DFT results

formula; space group; case; theory; heat of formation [eV atom⁻¹]
CuAuCdO; P4mm, no. 99; -; r2SCAN; -0.4
BiNbSe4; P2/c, no. 13; -; r2SCAN+rVV10; -0.5
CuMgCdInSe4; Pc, no. 7; -; r2SCAN+rVV10; -0.8
CuPt3CrS5; P-1; -; r2SCAN+rVV10; -0.6
InSbO4; P2_1/c, no. 14; no spin; r2SCAN; -1.7
Ga2AlB3; P-3, no. 147; -; r2SCAN; 0.1
Y2ScZrO5N; P31m, no. 157; -; r2SCAN; -3.5
Cs4Cu3AuTe14Se2; P1, no. 1; -; r2SCAN+rVV10; -0.4